Computed values

Q: What does r2SCAN+rVV10//rev-vdW-DF2 give for Al(CH3CH(CH2)CH3)Br2(ad) dissociation to Al(CH3CH(CH2)CH3)Br(ad) + Br(ad) over Al3Ti(110) (Al termination) (remark: this method puts whole depositions too far uphill)?
A: The reaction energy at infinite separation of the adsorbed species is 0.12 eV.